Simulation summary

WTaGe (P-62m) by r2SCAN meta-GGA → bulk modulus B 244 GPa
Cr2YNaO8 (I-4m2) by r2SCAN meta-GGA → bulk modulus B 86 GPa
SnNi8La3 (R3m) by r2SCAN meta-GGA → bulk modulus B 114 GPa
beta-Ba3Ge4 by r2SCAN meta-GGA → bulk modulus B 34 GPa